Simulation summary

With DFT-PBEsol, we obtain for As at the [1-10] Σ19 (116) symmetric tilt grain boundary in bcc Mo (solute coverage of one atom per 0.61 nm²) (remark: only its sign in r2SCAN was checked against measurements) a Rice-Wang change in work of separation per solute atom, solute at its most stable site on either fracture surface (negative if embrittling) of -1.36 eV.
With DFT-r2SCAN, we obtain for Ar_{i} diffusion in titanium trialuminide (TiAl3) (space group I4/mmm) (host Al pushed off its site and replaced by Ar in the relaxed initial state) (remark: not checked against measurements; the lowest interstitial has a host atom off its site, which may take a high barrier to reach; in the undisturbed crystal it would dissolve less, bind to vacancies much more strongly and perhaps move faster; reaching this path from the most stable site may cost more) an energy barrier to diffusion parallel to the (001) plane uncorrected for zero-point vibrations of 1.40 eV and an E_m in the (001) plane (incl. ZPE) of 1.40 eV.
Calculations on the Sr–N complex (Sr_{La}–N_{O}) in A-type lanthanum oxide (charge +3, at a 4-fold site of O, C1 but nearly Cs symmetry, local vibrational mode: the 2nd highest of 3, an asymmetric O-N-O stretch) with DFT-r2SCAN (remark: its lab check passed, but had no case like this) yield a wave number within the harmonic approximation of 888 cm^-1 and a ν̃_harm (¹⁴N → ¹⁵N at the defect's N) of 870 cm^-1.
Calculations on the reaction Ge-Se + CH3OH → Ge-OCH3 + H-Se of one molecule with one Ge-Se bond in amorphous-phase GeSe (single typical bond, r = 2.42 Å, nearest neighbors 3 Se + 1 Ge for the attacked Ge and 2 Ge for the leaving Se, θ(Ge–Se–Ge) = 93°) with rev-vdW-DF2 on r2SCAN+rVV10 geometries (remark: not checked against measurements; a learned potential made the glass) yield an initial-state energy (molecule next to the bond) referenced to the free gas and the bare glass of 1.06 eV.
With HSE06 ΔSCF on r2SCAN+rVV10 geometries, we obtain for an N atom (bonded to 2 C, and to Si of the surface) of intact adsorbed pyridine on 4H-SiC (11-20), clean (adsorbed at a surface density of 0.93 × 10¹⁴ per cm²) a binding energy E_b of the nitrogen 1s level with respect to the vacuum level of the surface without adsorbates (calibrated to one measured line) of 402.94 eV.
With PBEsol on HSE06 geometries, we obtain for the P–Li complex (P_{N}–Li_{Ga}) in wurtzite gallium nitride (space group P6_3mc) (charge -1, spin 1/2, about C3v symmetry, nucleus: N with 3 Ga at 1.89 to 1.90 Å and 1 Li at 1.96 Å, 3.1 Å from the atom with the most spin, mean of 3 alike) an isotropic part of the nitrogen-14 hyperfine tensor of 9.96 MHz, a dipolar hyperfine coupling T of ¹⁴N (A∥ = A_iso + 2T) of 4.79 MHz, a quadrupolar coupling constant C_Q for nitrogen-14 of -1.70 MHz and a spin-up minus spin-down electron count in the atom's Voronoi cell of 0.099 electrons.
Calculations on HfO2 (polar orthorhombic, No. 29) doped with Ca and Ta on 6.25% and 12.5% of the cation sites respectively (0 GPa, Hf26Ta4Ca2O64 quasirandom supercell, single configuration, single domain, 1-axis on the long axis, 3-axis on the polarization vector as defined from cubic fluorite) with DFT (LDA) (remark: not checked against measurements) yield a stiffness coefficient C44 of 89 GPa, a stiffness coefficient C55 of 91 GPa and a stiffness coefficient C66 of 131 GPa.
Calculations on gaseous Cr(CO)4(SMe2) (name: tetracarbonyl(dimethyl sulfide)chromium) with binary-encounter-Bethe (BEB) theory on G0W0 levels//ωB97X-D3(BJ) (remark: not checked against measurements) yield a total ionisation cross section σ_ion for 50 eV electrons of 24.6 Å², a total ionisation cross section σ_ion for 70 eV electrons of 26.7 Å², a total ionisation cross section σ_ion for 100 eV electrons of 26.7 Å², a total ionisation cross section σ_ion for 200 eV electrons of 22.2 Å², a total ionisation cross section σ_ion for 500 eV electrons of 13.6 Å² and a total ionisation cross section σ_ion for 1000 eV electrons of 8.37 Å².
With DD-PBE0 on HSE06 geometries, we obtain for Cd on Si's site in alpha-quartz SiO2 (space group P3221) (charge -1, spin 1/2, about C1 symmetry, nucleus: Cd with 4 O at 2.03 to 2.40 Å, part of the defect, 2.4 Å from the atom with the most spin) a spin-up minus spin-down electron count in the atom's Voronoi cell of -0.002 electrons.
With r2SCAN+rVV10 on rescaled rev-vdW-DF2 geometries, we obtain for outward migration of H at the FM Co(0001) surface (hydrogen overlayer of 14.7 atoms/nm² (7 per cell), most loosely bound atom migrating from its most stable interstitial site in the top 2.15 Å to its most stable adsorption site, others left adsorbed) (remark: not checked against measurements; the saddle leads to a state with another adatom moved) an overall classical barrier height (ZPE excluded) of 0.28 eV.
Calculations on a Zn atom (bonded to 4 O; 2.80 Å from the defect) at interstitial H (charge +1; as a hydroxyl; nearest metals Zn at 2.4 Å, In at 2.6 Å, In at 2.7 Å, In at 2.8 Å and Zn at 2.8 Å) in amorphous In-Zn mixed oxide with a molar In-to-Zn ratio of 5:1 with HSE06 on r2SCAN geometries (remark: such values missed their lab check; a learned potential made the glass) yield a C_Q(⁶⁷Zn) of -22.5 MHz.
Calculations on tetragonal (P42/nmc) Hf0.5Zr0.5O2 with Ba on 3.12% of the cation sites and compensating vacancies on 1.56% of the O sites (clamped to the polar phase's (001) plane at -3% biaxial strain, in its own lowest orientation, one quasi-random Zr16Hf15BaO63 cell) with r2SCAN+rVV10 (remark: the tetragonal cell is distorted, and is tetragonal only on average) yield a σ_∥ (mean in-plane stress, tensile positive) of -10.2 GPa.
With DFT-HSE06, we obtain for Al on Ga's site next to Mg on Ga's site in beta-Ga2O3 (space group C2/m) (charge +1, spin 1, on the Ga site with 6 O at a mean 2.00 Å and the Ga site with 6 O at a mean 2.00 Å, about C1 symmetry, nucleus: Ga with 6 O at 1.93 to 2.11 Å, 2.11 Å from the atom with the most spin) (remark: the isotropic part lacks core polarization) an A_iso(⁶⁹Ga) of -19.4 MHz and a Ga-69 dipolar hyperfine constant A_dip (A∥ = A_iso + 2A_dip) of 0.21 MHz.
With LDA + Kubo-Greenwood on PBEsol geometries, we obtain for random substitution of cobalt by iridium in cobalt disilicide (CoSi2) (space group Fm-3m) (mean over directions with stationary atoms, defect-to-lattice-site ratio 2.9:100, or 9% of the cobalt positions) (remark: the extrapolation to zero broadening is over 20% unsure) a ρ_res of 6.9 μΩ·cm and a ρ_res/c (c = defect concentration) of 2.4 μΩ cm per % of sites.
With r2SCAN on HSE06 geometries, we obtain for Ti on Hf's site in HfSiO4 (space group I41/amd) (charge -2, spin 1, about Cs symmetry, nucleus: Hf with 8 O at 2.06 to 2.36 Å, 3.51 Å from the atom with the most spin) (remark: hardly checked against measurements for such a metal; the isotropic part lacks core polarization) a ¹⁷⁷Hf isotropic hyperfine parameter a_iso of 4.69 MHz and a ¹⁷⁷Hf anisotropic hyperfine parameter b (A∥ = a + 2b) of -0.14 MHz.
Calculations on B–O bond breaking by H2F3⁻(aq) in the B(OH)F-OSi(OH)3 cluster model of borosilicate glass (3 additional explicit H₂O, etchant at 1 mol L⁻¹, associative reaction path) with r2SCAN-D4/SMD//B3LYP-D4 (remark: this method missed its lab check) yield a Gibbs free energy of association of the separated reactants into the reactant complex at 25 °C of 0.3 kJ/mol, a ΔG‡(TS1) relative to separated reactants (B–F formation + 2 H transfers, 25 °C) of 9.5 kJ/mol, a free energy ΔG of the reaction intermediate referenced to infinitely separated reactants (adduct, 25 °C) of -34.3 kJ/mol and a free energy of the product complex with respect to the isolated reactants at 25 °C of -28.3 kJ/mol.
With r2SCAN+rVV10, we obtain for a C atom (bonded to 3 H and N; one of 6 alike) of intact adsorbed SiH(NMe2)3 on structurally distorted (100)-oriented cubic TaN with a bare surface (adsorbed at a surface density of 0.65 × 10¹⁴ per cm²) (remark: the thin slab distorts; the surface is metastable, as it has a lower form) a shortest C-H bond distance of 1.09 Å, a longest C–H bond of 1.10 Å, a carbon–nitrogen bond length of 1.45 Å and a height above the topmost non-hydrogen atom of the adsorbate-free surface of 4.2 Å.
Calculations on Si-C cleavage by HF(aq) in SiF3-CH2CH2SiH3 (cluster model for SiC or SiCO) (3 additional explicit H₂O, etchant at 1 mol L⁻¹, associative reaction path) with ωB97M-V/SMD//B3LYP-D4 (remark: this method missed its lab check) yield a maximum Gibbs energy rise from the reactants or any minimum to a later transition state at 25 °C of 136.6 kJ/mol, a log10 of the per-bond transition state theory rate in s⁻¹ at 25 °C in 1 M etchant of -11.1 and an Eyring log(k_2/M⁻¹ s⁻¹) per bond at 25 °C and infinite dilution of -11.1.
With DFT-r2SCAN, we obtain for the H–Be complex (H_{i}–Be_{Al}) in cubic aluminum arsenide (charge 0, C3v symmetry, local vibrational mode: the 5th highest of 5, in a phonon gap) a fraction of the mode's kinetic energy localized on the defect's Be atom of 0.77, a normalized kinetic energy distribution (KED) weight in the mode for a neighboring As atom 1.52 Å away from the defect's H of 0.03, a kinetic energy fraction of the mode localized on an Al atom near the defect of 0.03 and a vibration angle of the defect's Be atom from a ⟨111⟩ direction of 0 deg.
Calculations on an N atom (in C11H24HfN3; bonded to 2 C and Hf; N-C 1.45 Å, N-Hf 2.08 Å) of reacted HfCp(NMe2)3 (turned into C11H24HfN3 (with H from the slab, on O)) on surface-hydroxylated anatase TiO2(001) (4.7 OH_t/nm²) (adsorbed at a surface density of 0.78 × 10¹⁴ per cm²) with r2SCAN ΔSCF on r2SCAN+rVV10 geometries (remark: not checked against measurements; the real surface's full reconstruction is left out; other products may be lower) yield a N 1s binding-energy shift relative to gas-phase HfCp(NMe2)3 (N bonded to 2 C and Hf), averaged over 3 atoms of this kind of -0.36 eV, an initial-state term of the N 1s BE shift, ref. N bonded to 2 C and Hf in gaseous HfCp(NMe2)3 (average of 3 such atoms) of 0.49 eV and a screening contribution to the N 1s binding-energy shift relative to N bonded to 2 C and Hf in cyclopentadienyltris(dimethylamido)hafnium vapour, averaged over 3 such atoms of -0.85 eV.
Calculations on a Si atom (bonded to 1 O at 1.66 Å and 3 Si at 2.35 to 2.39 Å; 5.2 Å from the defect's centre; 1.0 Å into the Si from the interface) at interstitial H (charge -1; 1.3 Å into the amorphous SiO2 from the interface) in a stack of SiO2 on Si(110) with r2SCAN ΔSCF on HSE06 geometries (remark: atoms' shifts narrowly missed their lab check; one small model of the interface; the frozen core made Si's shifts 12% too large in test molecules) yield a ΔE_B(Si 2p) referenced to the mean E_B inside the Si without the defect of 0.60 eV.
Calculations on Nb(110) slab, initially bare, with Br surface coverage of 9.8 atoms per square nanometre (lateral cell area of 0.92 nm²) with rev-vdW-DF2//r2SCAN+rVV10 (remark: r2SCAN+rVV10 missed its lab check on level shifts) yield a Φ of 4.12 eV and a work function change relative to the unmodified surface of -0.60 eV.
Calculations on C at the Σ5 (001) twist grain boundary in fcc Ir (one solute atom per 0.74 nm²) with DFT-r2SCAN (remark: not checked against measurements) yield a free-surface segregation energy from an interstitial site in bulk Ir (negative if bound), solute left where the cleavage finds it of -1.97 eV.
With rev-vdW-DF2, we obtain for the reaction Al(N(CH3)2)2* → Al(N(CH3)2)* + N(CH3)2* on Al/Rh-terminated RhAl(110) precovered with 11.9 Al per nm² (simulation cell of 1.01 nm² in the surface plane) a d(Al–N) at the transition state for the bond being cleaved of 2.99 Å, a magnitude of the imaginary frequency at the transition state in the rigid-slab approximation of 136 cm^-1, a Q_ads^TS (Bader, net) of -1.09 e and a change in forward activation energy on including zero-point energy of -0.05 eV.
Calculations on a surface Ga atom (bonded to 3 As, and to N of the adsorbate; 0.4 Å below the adsorbate-free surface's top heavy atom) beside the adsorbed product of the step N2H4 → NHNH2* + H* (N2H4 dissociates at a bond to H) on bare GaAs(110) (coverage 0.74 per nm²) with PBEsol ΔSCF on r2SCAN+rVV10 geometries (remark: its lab check passed, but had no case like this; its calibration, in a metal, may not carry over; the product may have lower forms) yield a binding energy E_b of the gallium 2p3/2 level with respect to the vacuum level of the surface without adsorbates (calibrated to one measured line) of 1121.96 eV.
Calculations on the Zn–N complex (Zn_{Sn}–N_{O}) in rutile tin dioxide (charge +2, spin 1/2, about C1 symmetry, nucleus: Sn with 6 O at 2.02 to 2.14 Å, 3.18 Å from the atom with the most spin) with r2SCAN on HSE06 geometries yield a spin-up minus spin-down electron count in the atom's Voronoi cell of 0.000 electrons.
With DFT-r2SCAN, we obtain for an In atom (bonded to 7 O; 3.53 Å from the defect) at an O vacancy (charge 0; the missing O was bonded to 2 Ga; nearest metals Ga at 1.6 Å, Ga at 1.7 Å, Ga at 2.6 Å, In at 3.3 Å and In at 3.5 Å) in amorphous In-Ga oxide (In:Ga = 1:2) (remark: such values missed their lab check, which had only other elements; a learned potential made the glass) a ¹¹⁵In quadrupolar coupling constant C_Q of -89 MHz and a η_Q of 0.31.
With CCSD(T)//ωB97X-D3(BJ), we obtain for the gas-phase dissociative ionization e⁻ + nacnac → CH3NCCHC(CH3)NCH3 + CH3⁺ + 2 e⁻ (parent molecule: the neutral radical of the N,N'-dimethyl-2,4-pentanediiminato ligand) (remark: not checked against measurements) a thermodynamic energy threshold E_thr at 0 K of 11.48 eV.
Calculations on the gas-phase dissociation Te(OH)(OtBu) → Te(OtBu) + OH with r2SCAN-D4//ωB97X-D3(BJ) (remark: not checked against measurements) yield a D_0 of 2.77 eV.
Calculations on Ca migration by the vacancy mechanism in NiSi (space group Pnma) (on Si's site, paired with a vacancy of Si, axes b < a < c) with PBEsol on r2SCAN geometries (remark: not checked against measurements; the host rearranges differently round the pair and the lone vacancy) yield a vacancy–solute binding energy, positive for attraction of 0.79 eV.
With rev-vdW-DF2, we obtain for RuCl2(CO)3 adsorbed on O-precovered Ru(0001) with 7.9 O atoms per nm² (simulation cell of 1.02 nm² in the surface plane) (remark: this method missed its lab check on clean surfaces; an adsorbed state may be short-lived; it may split as it lands) a change in adsorption energy relative to the clean surface (positive = weaker binding) of 1.98 eV.
Calculations on the reaction HCOOH* → HCOO* + H* on Rh(111) precovered with 1.9 acac per nm² (1.57 nm² cell, acac: acetylacetonate) with optB88-vdW//rev-vdW-DF2 (remark: the same calculation in rev-vdW-DF2 missed its lab check on clean surfaces' barriers; any barrier to entering the layer is left out) yield an apparent activation energy relative to the gas-phase reactant of -0.60 eV.